We ran HISS on TlAg₂AsS₄ (100) (I222, no. 23) (slab thickness = 10.0 Å) (remark: doubtful: the cells may differ in a second way, such as a distortion that only some of them made, so their differences needn't come from the stated change) and found that its electron affinity (EA) is 3.8 eV.